Calculated properties

[PET-OMat-S (machine-learned potential)] ZrV3Mo2Ge4 [Amm2]: transverse wave speed cT in a polycrystalline solid = 3.050 km s⁻¹, Debye characteristic temperature from elastic data = 406.6 K
[r2SCAN] Rb4TeSSe4 [Cm]: transverse wave speed cT in a polycrystalline solid = 1.477 km s⁻¹, Debye characteristic temperature from elastic data = 149.4 K
[r2SCAN] ordered La2Ru2Al0.5Ga0.5 [C2]: transverse wave speed cT in a polycrystalline solid = 1.908 km s⁻¹, Debye characteristic temperature from elastic data = 227.3 K
[EAM (force field)] Co4Cu3PtNi6 [P1]: transverse wave speed cT in a polycrystalline solid = 2.649 km s⁻¹, Debye characteristic temperature from elastic data = 394.1 K
[HSE06] Ba3ZnNi2O6 [C2]: transverse wave speed cT in a polycrystalline solid = 2.489 km s⁻¹, Debye characteristic temperature from elastic data = 325.1 K
[MACE-MPA-0 (machine-learned potential)] MnFe3B4 [Pc]: transverse wave speed cT in a polycrystalline solid = 5.037 km s⁻¹, Debye characteristic temperature from elastic data = 835.0 K
[PET-OMat-S (machine-learned potential)] Co4RhNiAl6 [Imm2]: transverse wave speed cT in a polycrystalline solid = 3.444 km s⁻¹, Debye characteristic temperature from elastic data = 500.1 K
[PBEsol] CrFe2Ni5 [I4/mmm] (remark: doubtful): transverse wave speed cT in a polycrystalline solid = 3.538 km s⁻¹, Debye characteristic temperature from elastic data = 531.7 K
[PET-OMAD-S (machine-learned potential)] Hf2Zr3Al [Amm2]: transverse wave speed cT in a polycrystalline solid = 2.385 km s⁻¹, Debye characteristic temperature from elastic data = 286.9 K
[PET-MAD-S 1.6 (machine-learned potential)] Au4Li2Pd [Immm]: transverse wave speed cT in a polycrystalline solid = 1.382 km s⁻¹, Debye characteristic temperature from elastic data = 184.2 K
[PBEsol] Pb7S2Se2Te3 [P-1] (remark: doubtful: it relaxed to a cell whose proportions differ from the given one's by over 8%): transverse wave speed cT in a polycrystalline solid = 1.865 km s⁻¹, Debye characteristic temperature from elastic data = 199.3 K
[PBEsol] MgHgPbSiP4 [I-4]: transverse wave speed cT in a polycrystalline solid = 2.353 km s⁻¹, Debye characteristic temperature from elastic data = 273.9 K